HSE predicts that Co on Si's site near the interface of pseudomorphic Si0.75Ge0.25 on Si(001) (2.1 Å into the Si0.75Ge0.25 from interface 1, at a site bonded to 4 Si) (remark: one site in one model; a lower electronic state wasn't relaxed; not converged with the cell's size) has a U_eff (q = 0) of 0.55 eV.
TASK predicts that N substituting for O near the a-HfO2/a-In3GaZn2O8 interface (0.5 Å into the amorphous In3GaZn2O8 from interface 1, at a site bonded to 1 Ga + 1 Hf + 1 Zn) (remark: one site in one model; includes a wider rearrangement of the stack; the same calculation in HSE06 missed its lab check) has a U_eff (q = 0) of 0.92 eV.
HSE predicts that In substituting for Hf near the a-HfO2/a-In2O3 interface (2.2 Å into the amorphous HfO2 from interface 1, at a site bonded to 6 O) (remark: one site in one model; involves a charge at which the stack's own anions bond to each other; this method missed its lab check) has a U_eff (q = 0) of -0.82 eV.
DD-PBE0 predicts that O_i in a-In-Ga-Zn-O (In:Ga:Zn = 2:3:1) (at a site where it rests at charge 0 as a peroxide ion, with O bonded to Ga at 1.97 Å, In at 2.33 Å, In at 2.57 Å, and O bonded to In at 2.28 Å, In at 2.43 Å) (remark: a learned potential made the glass; not checked against measurements, and a related check on crystals missed; a single hole may be bound too weakly; one site in one model) has an effective correlation energy U_eff of -0.54 eV.
HSE predicts that an interface-adjacent O vacancy in the SiO2/4H-SiC(1-100) heterostructure (4.4 Å into the amorphous SiO2 from interface 1, at a site bonded to 2 Si) (remark: one site in one model; this method missed its lab check) has a U_eff (q = +1) of -1.16 eV.
r²SCAN gives a near-interface H interstitial at HfO2 on GaN(0001) (5.1 Å into the GaN from interface 2, the N face, (000-1), of GaN against HfO2, bonded to 1 N at charge +1, bonded to 3 Ga at charge -1) (remark: one site in one model; the same calculation in HSE06 missed its lab check) a U_eff (q = 0) of -2.25 eV.
r²SCAN predicts that an N vacancy near the interface of Al2O3 on Al0.25Ga0.75N(0001) (6.1 Å into the Al0.25Ga0.75N from interface 2, the N face, (000-1), of Al0.25Ga0.75N against Al2O3, at a site bonded to 4 Ga) (remark: one site in one model; not converged with the cell's size; the same calculation in HSE06 missed its lab check) has a U_eff (q = +2) of 0.04 eV.
TASK gives interstitial H near the Al2O3/InAs(001) interface, the InAs being In-terminated (7.1 Å into the InAs from interface 1, the upper cation-terminated (001) face of InAs against Al2O3, bonded to 1 As at charge +1, bonded to 1 In at charge -1) (remark: one site in one model; its depth differs with its charge; the same calculation in HSE06 missed its lab check) a U_eff (q = 0) of -1.06 eV.
r²SCAN predicts that O_i defect in amorphous In-Ga oxide, cation ratio In:Ga = 1:2 (at a site where it rests at charge 0 as a peroxide ion, with O bonded to Ga at 1.93 Å, In at 2.58 Å, and O bonded to In at 2.09 Å, In at 2.22 Å) (remark: a learned potential made the glass; not checked against measurements, and a related check on crystals missed; a single hole may be bound too weakly; one site in one model) has an effective correlation energy U_eff of -0.60 eV.
TASK predicts that O_i near the a-HfO2/a-Al2O3 interface (5.5 Å into the amorphous Al2O3 from interface 1, bonded to 1 Al + 1 O at charge +1, bonded to 3 Al at charge -2) (remark: one site in one model; not converged with the cell's size; the same calculation in HSE06 missed its lab check) has a U_eff (q = -1) of 0.35 eV.
HSE gives O_i near the a-Hf0.5Zr0.5O2/a-SiO2 interface (4.0 Å into the amorphous Hf0.5Zr0.5O2 from interface 1, bonded to 3 Hf + 1 O at charge +2, bonded to 1 Hf + 1 Si at charge -2) (remark: one site in one model; includes a wider rearrangement of the stack; the defect moves or rebonds away from this site; not converged with the cell's size; this method missed its lab check) a U_eff (q = +1) of -0.72 eV.
r²SCAN gives an N vacancy near the pseudomorphic Al0.5Ga0.5N/GaN(0001) interface (4.1 Å into the Al0.5Ga0.5N from interface 2, the N face, (000-1), of GaN against Al0.5Ga0.5N, at a site bonded to 2 Al + 2 Ga) (remark: one site in one model; the same calculation in HSE06 missed its lab check) a U_eff (q = +2) of 0.00 eV, a U_eff (q = +1) of 2.66 eV and a U_eff (q = 0) of 0.38 eV.
HISS gives In substituting for Si near the a-SiO2/a-InGaZnO4 interface (1.4 Å into the amorphous SiO2 from interface 1, at a site bonded to 4 O) (remark: one site in one model; the same calculation in HSE06 missed its lab check) a U_eff (q = 0) of 0.28 eV.
HISS gives Ga on As's site near the interface of HfO2 on GaAs(110) (7.3 Å into the GaAs from interface 1, the upper (110) face of GaAs against HfO2, at a site bonded to 4 Ga) (remark: one site in one model; the same calculation in HSE06 missed its lab check) a U_eff (q = +1) of 0.30 eV, a U_eff (q = 0) of 0.35 eV and a U_eff (q = -1) of 0.37 eV.
r²SCAN gives O_i near the a-Al2O3/a-SiO2 interface (4.7 Å into the amorphous Al2O3 from interface 1, bonded to 2 Al + 1 O at charge +1, bonded to 3 Al at charge -2) (remark: one site in one model; includes a wider rearrangement of the stack; the defect moves or rebonds away from this site; not converged with the cell's size; its depth differs with its charge; the same calculation in HSE06 missed its lab check) a U_eff (q = -1) of -0.51 eV.
TASK predicts that Ga at the As site near the cation-terminated In0.5Ga0.5As(001) interface with Al2O3 on top (0.7 Å into the In0.5Ga0.5As from interface 2, the lower cation-terminated (001) face of In0.5Ga0.5As against Al2O3, at a site bonded to 2 Ga + 2 In) (remark: one site in one model; includes a wider rearrangement of the stack; not converged with the cell's size; its depth differs with its charge; the same calculation in HSE06 missed its lab check) has a U_eff (q = -1) of -0.04 eV.
TASK gives near-interface H interstitial in HfSiO4/Si(001) (3.7 Å into the Si from interface 1, the upper (001) face of Si against HfSiO4, bonded to 2 Si at charge +1, bonded to 1 Si at charge -1) (remark: one site in one model; its depth differs with its charge; the same calculation in HSE06 missed its lab check) a U_eff (q = 0) of -0.73 eV.
TASK predicts that substitutional In on the As site near the In-terminated InAs(001) surface covered with HfO2 (1.1 Å into the InAs from interface 2, the lower cation-terminated (001) face of InAs against HfO2, at a site bonded to 4 In) (remark: one site in one model; includes a wider rearrangement of the stack; not converged with the cell's size; its depth differs with its charge; the same calculation in HSE06 missed its lab check) has a U_eff (q = +2) of 0.48 eV and a U_eff (q = +1) of -0.30 eV.
r²SCAN predicts that interstitial H near the interface of amorphous Al2O3 on ZnO(11-20) (1.8 Å into the amorphous Al2O3 from interface 1, bonded to 1 O at charge +1, bonded to 1 Al at charge -1) (remark: one site in one model; not converged with the cell's size; the same calculation in HSE06 missed its lab check) has a U_eff (q = 0) of -3.59 eV.
HISS gives O_i in a-In-Ga-Zn-O (In:Ga:Zn = 10:1:1) (at a site where it rests at charge 0 as a peroxide ion, with O bonded to In at 2.17 Å, In at 2.21 Å, and O bonded to In at 2.16 Å, In at 2.24 Å) (remark: a learned potential made the glass; not checked against measurements, and a related check on crystals missed; a single hole may be bound too weakly; one site in one model; includes a lasting rearrangement of the glass) an effective correlation energy U_eff of -1.21 eV.
HSE predicts that In at the P site near the interface of pseudomorphic In0.5Ga0.5As on an InP(001) substrate (2.1 Å into the InP from interface 1, at a site bonded to 4 In) (remark: one site in one model; this method missed its lab check) has a U_eff (q = +1) of 0.30 eV, a U_eff (q = 0) of 0.34 eV and a U_eff (q = -1) of 0.40 eV.
TASK predicts that interstitial O near SiO2 on polar Al0.25Ga0.75N faces (5.1 Å into the Al0.25Ga0.75N from interface 2, the N face, (000-1), of Al0.25Ga0.75N against SiO2, bonded to 2 Al + 2 Ga at charge +2, bonded to 3 Al at charge -2) (remark: one site in one model; includes a wider rearrangement of the stack; the defect moves or rebonds away from this site; the same calculation in HSE06 missed its lab check) has a U_eff (q = +1) of 0.17 eV and a U_eff (q = 0) of 1.63 eV.
r²SCAN gives interstitial O in amorphous InGaZnO4 (cooled at 3 K/ps) (at a site where it rests at charge 0 as a peroxide ion, with O bonded to In at 2.19 Å, In at 2.22 Å, Zn at 2.26 Å, and O bonded to Ga at 2.10 Å, Zn at 2.11 Å) (remark: a learned potential made the glass; not checked against measurements, and a related check on crystals missed; a single hole may be bound too weakly; one site in one model) an effective correlation energy U_eff of -0.02 eV.
HSE gives Sn substituting for Zn near the a-Al2O3/a-InGaZn4O7 interface (0.3 Å into the amorphous Al2O3 from interface 2, at a site bonded to 3 O) (remark: one site in one model; this method missed its lab check) a U_eff (q = +1) of -0.41 eV.